DFT results

We ran PET-MAD-S 1.6 (machine-learned potential) on HfTaV [Imma, No. 74] and found that its energy of formation is -0.01 eV per atom. We ran BEEF-vdW on Mg3Cd3Zn4Sn2 [I4/mmm, No. 139] and found that its energy of formation is 0.00 eV per atom. When Al2Ga4As3Sb3 [P3m1, No. 156] is calculated with r2SCAN+SOC (remark: doubtful: it includes the strain energy of another functional's geometry), the energy of formation is -0.35 eV per atom. When CdZnSSe [R3m, No. 160] is calculated with r2SCAN meta-GGA, the energy of formation is -0.83 eV per atom. When KTaAs2 [I-42d, No. 122] is calculated with GGA-PBEsol, the energy of formation is -0.09 eV per atom. When Ta2TiW3 [Cmmm, No. 65] is calculated with HSE06 hybrid DFT, the energy of formation is -0.01 eV per atom. When Sr2YScPt4Zn2 [C222, No. 21] is calculated with PET-MAD-S 1.6 (machine-learned potential), the energy of formation is -0.95 eV per atom. We ran HSE06 hybrid DFT on In4GaSb3As2 [R3m, No. 160] and found that its energy of formation is -0.26 eV per atom. We ran LDA+SOC on CaPd2Sb [R-3m] (remark: doubtful: it includes the strain energy of another functional's geometry) and found that its energy of formation is -0.71 eV per atom. When Ta4C3O [Pm-3m, No. 221] is calculated with GGA-PBEsol, the energy of formation is -0.80 eV per atom. When Lu2AsTe [R3m, No. 160] is calculated with SCAN+rVV10, the energy of formation is -1.44 eV per atom. We ran vdW-DF3-opt2 on SrAg2Te2 [P-3m1] and found that its energy of formation is -0.71 eV per atom.